| crystal | case | functional | energy of mixing from VSnS4 and TaSnS4 as such sheets [meV/atom] |
|---|---|---|---|
| TaVSn2S8 | 2D form | MACE-MPA-0 (machine-learned potential) | -11.96 |